Computed values

Q: What does ωB97X-D3(BJ) give for the homogeneous gas reaction in which TiHBr3 and SiH4 swap ligands to yield TiH2Br2 and SiH3Br?
A: The entropy of activation at 298 K with respect to the free reactants (singlet channel, 1 bar standard state) is -134.9 J/(mol K) and the change in zero-point energy on going from the free reactants to the singlet transition state is 6.1 kJ/mol.

Q: What does PBEsol ΔSCF on r2SCAN+rVV10 geometries give for a surface Cu atom (bonded to H and 9 Cu, and to Si of the adsorbate; level with the adsorbate-free surface's top heavy atom; one of 2 alike) beside intact adsorbed SiH2(NEt2)2 on adsorbate-free Cu(111) (0.67 nm⁻² coverage) (remark: its lab check passed, but had no case like this)?
A: The E_B(Cu 2p3/2) (E_F = 0, calibrated to one experimental line) is 933.28 eV and the ΔE_B(Cu 2p3/2) relative to the substrate line is 0.47 eV.

Q: What does B3LYP-D4/C-PCM give for the second transition state in the aqueous cleavage of the Si-H bond of Si(OSiH3)(SiH3)2-H (a cluster model of silicon's native oxide) by HF2⁻ with NH4⁺ (3 further explicit waters, etchant at 1 mol/L, its parts already together, associative path; at this point: Si-H breaks and H transfer)?
A: The Si(central)–H(leaving) bond length is 1.889 angstrom and the magnitude of the imaginary wavenumber is 299 cm-1.

Q: What does DFT (PBEsol) give for diffusion of the pair of substitutional Sb and a vacancy on Si sites along the Σ11 (113)[1-10] symmetric tilt grain boundary in fluorite CoSi2 (remark: not checked against measurements)?
A: The ΔE_seg (reference: same defect in bulk CoSi2, negative = segregation favored) is -2.45 eV.